Crystal  System  Method  Remark  Common logarithm of the reaction probability per surface collision from the gas phase at 300 °C, layer blocking not included
elementary step HCOOH* → HCOO* + H* over Ru(0001) in the presence of 1.3 adsorbed PhEt molecules per nm²  1.59 nm² cell, PhEt: ethylbenzene  harmonic transition-state theory on optB88-vdW//rev-vdW-DF2  the same calculation in rev-vdW-DF2 missed its lab check on clean surfaces' barriers; any barrier to entering the layer is left out  0.0
the reaction MoCl5* → MoCl4* + Cl* on Mo(110) precovered with 7.1 CH3 per nm²  1.12 nm² cell  harmonic transition-state theory on RPBE//rev-vdW-DF2  the layer rearranges into a higher form than its reference, and a lower one may exist; may be too fast, as any rise to the separated fragments isn't counted  -21.3
reaction Rh(acac)3* → Rh(CH3C(O)CHC(CH2)O)(acac)2* + H* on Rh(111) precovered with 2.5 CH3 per nm²  1.57 nm² cell, acac: acetylacetonate  harmonic transition-state theory on RPBE//rev-vdW-DF2  the search may have missed a lower arrangement of the layer; any barrier to entering the layer is left out; may be too fast, as any rise to the separated fragments isn't counted  -24.2